{"formula": "Ge2N8SiZr3", "sg": "Imm2", "case": "neutral interstitial Si (Si_{i}), 28-atom supercell, elemental reference states", "xc": "SCAN", "remark": "doubtful: it includes the strain energy of another functional's geometry", "energy of formation [eV]": -1.1}
{"formula": "BaPdSn", "sg": "P213", "case": "(001) surface, 3.5 Å film", "xc": "DFT (PBEsol)", "theoretical band gap [eV]": 0.0}
{"formula": "Sc3CoIn3Ge2", "sg": "P31m", "case": "Al substituting for Ge, 1 in 6", "xc": "DFT-LDA", "remark": "doubtful: it includes the strain energy of another functional's geometry", "substitution energy [eV]": 0.5}
{"formula": "CoFePt2(100) surface", "sg": "I4/mmm", "case": "7.5 Å thin film", "xc": "HSE06 hybrid DFT", "net spin moment [Bohr magnetons per atom]": 1.6}